First-principles data

Compound & Space group & System & Theory & Result & experimental value \\
\hline
Cu4In3Sn & Pmm2 & -2% uniaxial strain along [100] & PET-OMat-S (machine-learned potential) & energy relative to the unstrained cell 1.074 meV/atom; uniaxial stress, positive in tension -0.815 GPa & - \\
TaGe & F-43m & - & DFT-PBE & volume 25.1 Å³ per atom & - \\
Ag$_{2}$PdPbO$_{4}$ & I-4m2 & under 4.5 GPa & MACE-MPA-0 (machine-learned potential) & volume 13.4 Å³ per atom & - \\
CaHfMn$_{4}$Si$_{4}$ & C2/m & - & DFT-PBEsol & density of states within about 0.2 eV of the Fermi level 0.523 states/eV per atom; spin polarisation near the Fermi level 12.08 %; largest spin moment on one atom 1.850 μB & - \\
Ba$_{2}$ZrPbO$_{6}$ & P4/mmm & - & DFT (r2SCAN) & mean electron mass 0.22 electron masses & - \\
HfTiO4 & P-3m1 & on the lattice of HfSiO4 & HSEsol & calculated band gap 5.82 eV & HfTiO4 (orthorhombic, Pbcn): optical gap = 3.42 eV (nanostructure, nanocrystalline sputtered film, allowed indirect transition, optical transmission) \\
MgHfAs2 & I-42d & - & rVV10 & mean electron mass 0.86 electron masses & - \\
SnMoS$_{4}$ & P-6m2 & (0001)-plane biaxial strain: -0.75% & PET-MAD-S 1.6+D3(BJ) (machine-learned potential) & volume 19.8 Å³ per atom & - \\